Computed values

We ran GGA-PBEsol on a neutral vacant O site (site 2 of 2) in silicon(IV) oxide in No. 33 (24-atom supercell, Si-rich conditions) (remark: doubtful: it includes the strain energy of another functional's geometry) and found that its defect formation enthalpy ΔHf is 1.02 eV.